Simulation summary

α-cristobalite SiO2(101) surface with 4.9 single silanol groups per nm², N atom (in a molecule with no bond to the surface; bonded to 3 C and Al) of intact adsorbed AlH3(NMe3), adsorbed at a surface density of 0.61 × 10¹⁴ per cm² / r2SCAN+rVV10 / bond length N-C: 1.48 Å / bond length N-Al: 1.99 Å / height above the adsorbate-free surface's top heavy atom: 2.4 Å